First-principles data

isolated slab with 8 metal-atom layers built from bulk ferroelectric Pca21 HfO2 in the (011) orientation, polar axis c, with 1 × (O replaced by 2 F) on each face per 37 Å² cell; PBEsol on r²SCAN+rVV10 geometries (remark: not checked against measurements; includes the effect of the field from its faces' net charge; it may have no barrier to the lower form; rough, as the bare film leaves this phase; only metastable); E(products) − E(reactants) per O replaced by 2 F when the clean slab reacts with HF and liberates H2O -1.889 eV
reaction Ti(N(CH3)2)2* → Ti(N(CH3)2)* + N(CH3)2* on Si-terminated C54-TiSi2(111); harmonic transition-state theory on optB88-vdW//rev-vdW-DF2 (remark: the same calculation in rev-vdW-DF2 missed its lab check on barriers); log10(kf/s⁻¹) at 200 °C 11.7; log10(kf/s⁻¹) at 300 °C 12.0; log10(kf/s⁻¹) at 400 °C 12.3; log10(k_rev/s⁻¹) at 300 °C, per site at unit coverages 11.1
hexagonal tantalum(III) nitride (TaN) in P-6m2, no. 187, B(i) migration, at rest B takes a site of N and pushes that atom out, in the slowest direction, along [001]; RPBE + harmonic transition-state theory on rescaled r²SCAN geometries and vibrations (remark: not checked against measurements; the path seems to pass a lower site, so the real barrier is higher; most of the impurity would be trapped at vacancies, so a measured diffusivity would be lower; reaching this path from the most stable site may cost more); common logarithm of the diffusion constant in m² s⁻¹ at 100 °C -45.3; common logarithm of the diffusion constant in m² s⁻¹ at 400 °C -28.1; common logarithm of the diffusion constant in m² s⁻¹ at 800 °C -20.1; apparent activation energy of the diffusion coefficient at 400 °C 2.87 eV; log10 of the diffusion pre-exponential factor D0 (m²/s) at 400 °C -6.6
antipolar orthorhombic (Pbca) Hf0.5Zr0.5O2 with Al on 6.25% of the cation sites, Si on 3.12% of the cation sites and compensating vacancies on 1.56% of the O sites, stress-free, one quasi-random Zr15Hf14Al2SiO63 cell; r²SCAN+rVV10; volume per cation site 32.76 Å^3
Si(nPr)Cl3 adsorbed on α-cristobalite SiO2(101) with 4.9 single silanols per nm², coverage 0.61 per nm², intact; rev-vdW-DF2//r²SCAN+rVV10 (remark: the same calculation in r2SCAN+rVV10 missed its lab check); ΔE_ads (negative means binding) -0.54 eV
the gas-phase reaction InBr3(C2H4) → InBr3 + C2H4; ωB97M-V//PBE0-D3(BJ) (remark: this method missed its lab check); BDE_298 48.7 kJ mol⁻¹; ΔrG (298 K, 1 bar) 11 kJ mol⁻¹; ΔrG (500 K, 1 bar) -17 kJ mol⁻¹; ΔrG (700 K, 1 bar) -44 kJ mol⁻¹
amorphous-phase InGaZnO4, O atom (bonded to 1 In, 2 Ga and 1 Zn; 2.78 Å from the defect) at an O vacancy holding one H (charge -1; as H on metal; the missing O was bonded to 2 In, 1 Ga and 1 Zn; nearest metals Zn at 1.6 Å, Ga at 2.2 Å, In at 2.4 Å, Ga at 3.1 Å and In at 3.3 Å); LAK on r²SCAN geometries (remark: such values missed their lab check; a learned potential made the glass; metals trap two of the electrons, and in HSE06 such forms are almost never as stable as charge +1); ¹⁷O NMR quadrupolar coupling parameter C_Q 2.47 MHz
a bilayer of MoSSe (S-Mo-Se from the bottom) midway between AbA BcB and AbA CaC stacking, sites lettered from the bottom, anions in capitals; DFT (LDA) (remark: not checked against measurements); total energy relative to the AbA BcB configuration 25.37 meV per unit cell; interlayer separation measured between the facing planes of atoms 3.111 Å; Δφ (electrostatic potential in vacuum, above minus below) 1323.0 mV
single Ru adatom on Ta(110) with Cu in a quarter of its top layer; r²SCAN+rVV10 (remark: the added element's arrangement is assumed); nearest-neighbor Ta distance at the saddle point of the minimum-barrier hop 2.33 Å; zTS − z_top(clean) for the lowest-barrier hop 1.74 Å; q_Bader at the saddle point of the easiest hop -0.78 e; absolute value of the Hirshfeld-projected spin moment on the adatom, easiest-hop TS 0.00 μB
clean W(110) surface, tetrakis(tert-butoxo)hafnium adsorbed on a full inhibitor layer of (dimethylamino)trimethylsilane (bound by SiMe3(NMe2) → SiC5H14N* + ½ H2; 2.0 per nm²), less one molecule per cell,, 1.48 nm² cell; r²SCAN+rVV10; shortest distance from the molecule's H to the surface's W 2.68 Å; h(Hf) of the precursor above the uppermost heavy atom of the unperturbed layer 2.0 Å; Bader charge of the adsorbate -0.14 e
wurtzite gallium mononitride in P63mc, no. 186, interstitial Ar atom; DD-RSH-CAM (remark: the carriers may be the host's own; a lower state may be missing; this method missed its lab check); max. stable charge state q 2 e; lowest stable charge state q 0.00 e
amorphous Al2O3 with 7.2 OH per nm², reaction [C6H6N]* + MoO2Br2 → Br* + [C6H6N]MoO2Br at a full inhibitor layer of aniline (bound by aniline + OH* → C6H6N* + H2O; 4.5 per nm²), 1.11 nm² cell; r²SCAN+rVV10 (remark: not checked against measurements; from a constrained structure, not a true saddle; one patch of a glass that a learned potential made; the slab has a lower form; the top may be a constrained point on the way into the layer); apparent activation energy relative to the separated reactants 1.09 eV
hexagonal CaGa2 in P63/mmc, no. 194, r2SCAN structure; r²SCAN with spin–orbit coupling + Boltzmann transport with a constant mean free path (remark: not checked against measurements); orbital MR (B ⊥ I, Bλ = 100 T nm, three-axis average) 1.8 %; orbital MR (B ⊥ I, Bλ = 1000 T nm, three-axis average) 100 %; ordinary (orbital) longitudinal magnetoresistance averaged over three axes at a field–mean-free-path product of 100 T nm 0.22 %; ordinary (orbital) longitudinal magnetoresistance averaged over three axes at a field–mean-free-path product of 1000 T nm 5.5 %
α-diarsenic triselenide, La at the As position, on the 4e site with 3 Se neighbours at a mean 2.42 Å, in the growth that favours it most, with chemical potentials relative to the elements of -5.65 eV for La and 0 eV for As; r²SCAN+rVV10 with HSE06 band edges (remark: not checked against measurements); energy of formation for net charge +2 with the electron chemical potential at the VBM 0.47 eV; energy of formation for net charge +1 with the electron chemical potential at the VBM 1.04 eV; energy of formation for net charge 0 with the electron chemical potential at the VBM 1.19 eV; ΔHf (EF = E_VBM + Eg/2) 1.19 eV
gas-phase reaction CrO2(OiPr)2 → CrO2(OiPr) + OiPr; a collision-limit estimate on CCSD(T)//PBE0-D3(BJ) (remark: not checked against measurements); log10 k∞ (s⁻¹), upper bound, 200 °C -14.6; log10 k∞ (s⁻¹), upper bound, 300 °C -8.4; log10 k∞ (s⁻¹), upper bound, 400 °C -4.0
indium gallium oxide (amorphous, 1 In per 1 Ga), Ga atom (bonded to 4 O at 1.82 to 1.87 Å) (the 3rd highest in coupling of 3 such), defect-free, quenched sample 4; DFT-r2SCAN (remark: such values missed their lab check; a learned potential made the glass); ⁷¹Ga C_Q 14.6 MHz; quadrupolar asymmetry parameter ηQ 0.45
cleavage of oxygen from surface-bound MoOI2, with MoI2 and O both staying adsorbed, on Mo3Si(110) terminated by silicon; optB88-vdW//rev-vdW-DF2 (remark: this method puts whole depositions too far uphill); ΔE_rxn (species adsorbed separately) 0.24 eV
amorphous In-Ga-Zn-O (In:Ga:Zn = 1:2:1), H atom (neighbours Zn at 1.60 Å (which has 4 O); nearest O at 2.30 and 2.45 Å) at interstitial H (charge 0; as H on metal; nearest metals Zn at 1.6 Å, Ga at 2.6 Å, Zn at 3.2 Å, Ga at 3.4 Å and In at 3.4 Å); HSE06 on r²SCAN geometries (remark: a learned potential made the glass; the structure isn't a minimum in HSE06; this form is never the stable one in HSE06); l = 0 component of the spin population in the atom's PAW augmentation sphere 0.224 electrons
the reaction Ni(CH3CH(CH3)NCHCNCH(CH3)CH3)* → Ni* + CH3CH(CH3)NCHCNCH(CH3)CH3* on Si-terminated NiSi2(111); optB88-vdW//rev-vdW-DF2 (remark: this method puts whole depositions too far uphill); ΔE_rxn (species adsorbed separately) -0.21 eV
N at the symmetric tilt GB in hcp Ru with boundary plane (10-13) and tilt axis [1-210], interstitial, 1.5 solute atoms per nm²; PBEsol + Landauer transport (remark: the same calculation in r2SCAN missed its lab check on pure metals' clean boundaries; may not be converged); excess specific resistance relative to the clean boundary 0.040 fΩ m²; AR 0.361 fΩ m²; average probability of electron reflection 38.7 %; area-normalized Landauer conductance 1.073 ×10¹⁵ S/m²
Sn at the Σ7 (321)[-111] symmetric tilt grain boundary in fcc Au, substituting on the most open Au site, one solute atom per 0.95 nm²; DFT-r2SCAN (remark: this method missed its lab check); energy of the segregated solute minus that of the solute on a substitutional site in bulk Au -0.48 eV
reaction HF + Ge(OH)3(OSiH3) → SiH3(OH) + GeF(OH)3 in aqueous solution, undissociated molecules at 1 mol/L in pure water, no explicit solvent; PBE0-D3(BJ)/SMD//B3LYP-D4 (remark: checked against only a few measurements; the continuum hydrates HF too weakly); ΔG of reaction (25 °C) -20.3 kJ mol⁻¹
Si-N cleavage reaction in the SiN_x wet etch by aqueous HF (model cluster Si(NH2)2(OH)-N(SiH3)2), 3 further explicit waters, etchant at 1 mol/L, associative path; ωB97M-V/SMD//B3LYP-D4 (remark: this method missed its lab check; probably overstates the barrier, as another protonated group would leave first; another path, with a much lower barrier, may be taken instead; ωB97M-V's Si-N barriers are far below those from measured etch rates); gas-phase electronic energy term in the Gibbs free energy barrier ΔG‡ at 25 °C 82.8 kJ mol⁻¹; implicit solvation contribution to the free energy barrier at 25 °C -1.9 kJ mol⁻¹; ΔZPE term of the free-energy barrier ΔG‡ at 25 °C -11.2 kJ mol⁻¹; thermal enthalpy correction to ΔG‡ (excluding ZPE) at 25 °C -3.9 kJ mol⁻¹; entropic component of the activation free energy (−TΔS, 25 °C) 8.7 kJ mol⁻¹
Te-doped polar orthorhombic HfO2 (Pca2₁) with Te on 12.5% of cation sites, stress-free, one quasi-random Hf28Te4O64 cell, uniform polarization reversal with oxygen crossing the cation planes, through Pbcm; HSE06 on r²SCAN+rVV10 geometries (remark: not checked against measurements); polarisation switching barrier 198.5 meV per formula unit